DFT results

[LDA + Kubo-Greenwood on PBEsol geometries] tantalum heminitride (Ta2N) (P-3m1, #164), random substitution of nitrogen by carbon, concentration 9% on the nitrogen sublattice, 3.0 per 100 sites overall, frozen ions, orientationally averaged (remark: not checked against measurements; the extrapolation to zero broadening is over 20% unsure; unreliable and perhaps mostly an artifact, as the method gives even the perfect crystal a sizable resistivity): residual resistivity ρ0 = 2.9 μΩ cm, concentration-normalised residual resistivity of the defects = 0.96 μΩ cm per % of sites
[PBE0-D3(BJ)//ωB97X-D3(BJ)] the gas-phase dissociative ionization e⁻ + Si(allyl)H3 → SiH3 + allyl⁺ + 2 e⁻ (remark: not checked against measurements): 0 K thermochemical limit for the reaction = 11.07 eV
[ωB97M-V//r2SCAN+rVV10] a-TiO2 with a surface OH coverage of 4.1 per nm², reaction O-H* + MoO2Cl2 → O-MoO2Cl* + HCl at a full inhibitor layer of trimethoxy(propyl)silane (bound by Si(nPr)(OMe)3 + H* → SiC5H13O2* + CH4O; 2.0 per nm²), surface cell area 1.46 nm² (remark: not checked against measurements; one patch of a glass that a learned potential made): ΔE, separated reactants → separated products = -0.29 eV
[PBE0-D3(BJ)/SMD//B3LYP-D4] the aqueous cleavage of the V-O bond of VO(OH)2-OVO(OH)2 (a cluster model of V2O5) by H3PO4, 3 further explicit waters, etchant at 1 mol/L, a path on which the metal first binds the new group (remark: this method missed its lab check; the change with temperature is unreliable; the metal has fewer neighbors than in many solids, so may react far more easily than its film; the metal may hold too few waters; ωB97M-V's barriers on metals are below measured ones; forms with a further bridge, which can be much lower, were left out): log10(k_Eyring/s⁻¹) per bond at 80 °C with 1 mol/L etchant = 4.1, log10(k_Eyring/s⁻¹) per bond at 160 °C with 1 mol/L etchant = 3.5
[ωB97M(2)//PBE0-D3(BJ)] gas-phase reaction SiF3(SH) → SiF3 + SH (remark: not checked against measurements): reaction enthalpy for bond cleavage at 298 K = 405.3 kJ/mol
[RPBE] the fcc Cu(111) / bcc Mo(001) junction, listed from the bottom up, matched at 9:5 surface cells, strained by up to 1.1%, each crystal's close-packed rows turned from the last one's by 16° (remark: the same calculation in r2SCAN missed its lab check; an idealized interface): work of adhesion between the lower Cu and the upper Mo = 2.63 J/m2
[PBEsol] Ta at the Σ7 (321)/[-111] symmetric tilt GB in bcc Mo, 1 solute atom per 0.93 nm² (remark: only its sign in r2SCAN was checked against measurements): Rice-Wang change in work of separation per solute atom, solute left in its as-cleaved position (negative if embrittling) = 0.21 eV
[PBEsol] iridium (Ir) (Fm-3m, #225), (111)[11-2] shear superimposed on a constant hydrostatic tensile stress of 2 GPa, other stress components relaxed, stress and strain relative to the hydrostatic state (remark: not checked against measurements; in r2SCAN an instability sets in before the peak): ideal shear strength (ISS) taken as the first peak in true stress = 20.3 GPa, engineering shear strain γm corresponding to the stress maximum = 15.2 %